First-principles data

Crystal & Symmetry & Method & Result \\
\hline
orthorhombic Bi$_{2}$GeO$_{5}$ & Pnma & r2SCAN shifted to the HSE06 gap & n(0) 2.16; ε$_{∞}$ 4.66; 589 nm refractive index 2.23; birefringence in the long-wavelength limit 0.086; Δn(589 nm) 0.098; Abbe number V$_{d}$ 24 \\
monoclinic TiSnTe$_{6}$ & C2/m & r2SCAN+rVV10 shifted to the HSE06 gap & n(0) 4.62; ε$_{∞}$ 21.3; 589 nm refractive index 3.99; birefringence in the long-wavelength limit 1.824; Δn(589 nm) 1.072; direct absorption onset at α = 1 μm⁻¹ 0.81 eV \\
monoclinic Rb$_{3}$K$_{2}$PuO$_{6}$ & C2/m & r2SCAN shifted to the HSE06 gap & n(0) 1.87; ε$_{∞}$ 3.50; 589 nm refractive index 1.94; birefringence in the long-wavelength limit 0.020; Δn(589 nm) 0.024; Abbe number V$_{d}$ 14 \\
orthorhombic MnUO$_{4}$ & Imma & r2SCAN+U shifted to the HSE06 gap & n(0) 2.34; ε$_{∞}$ 5.46; 589 nm refractive index 2.71; birefringence in the long-wavelength limit 0.146; Δn(589 nm) 0.313; direct absorption onset at α = 1 μm⁻¹ 2.15 eV \\